SevenNet-l3i5 (machine-learned potential) run on Y3SeS2F3 in R32 finished: bulk modulus = 97 GPa
rVV10 run on In3Ga5Se5S3 in P3m1, -0.75% biaxial strain in the (0001) plane finished: energy relative to the unstrained cell = 0.876 meV/atom, mean in-plane stress, positive in tension = -0.723 GPa
HSE06 hybrid DFT run on Ta2NbWRu2 in Cmmm finished: density of states within about 0.2 eV of the Fermi level = 0.364 states/eV per atom
r²SCAN+D3(BJ) run on AsPO2F6 in P-1, at 8 GPa finished: calculated smallest direct gap = 6.145 eV
PET-OMat-S (machine-learned potential) run on MgZnPb2As4 in I-4, -1.2% uniaxial strain along [100] finished: lowest optical phonon at the zone centre (negative if imaginary) = 44.70 cm⁻¹
PET-OMat-S (machine-learned potential) run on Nb2MnRu in Fm-3m finished: shear modulus (Hill average) = 66.00 GPa, Young's modulus (Hill average) = 178.9 GPa, elastic constant C11 = 302.1 GPa, elastic constant C12 = 158.6 GPa, elastic constant C44 = 62.42 GPa, Poisson's ratio (Hill average) = 0.355
r2SCAN meta-GGA run on ZrRhBi in F-43m, +2% biaxial strain in the (001) plane, other dimensions held finished: mean distance to the nearest neighbour = 2.811 Å, shortest distance from Rh to its first shell of neighbours = 2.811 Å, longest distance from Rh to its first shell of neighbours = 2.811 Å
DFT (PBEsol) run on Mg2GaPN4 in Pmn2_1, +1.6% biaxial strain in the (001) plane, other dimensions held finished: static dielectric constant = 9.8